DFT results

## m-HfO2(-111) surface, adsorbate-free, reaction ZnEt2 → ZnEt* + Et* (dissociative adsorption), computational cell spanning 1.31 nm^2
r2SCAN+rVV10 results
remark: charges from the smooth valence density
transition-state Bader charge of the reacting hafnium atom: 2.60 e
transition-state Bader charge of the reacting oxygen atom: -1.26 e
transition-state Bader charge of the reacting zinc atom: 0.97 e
transition-state Bader charge of the reacting carbon atom: -0.42 e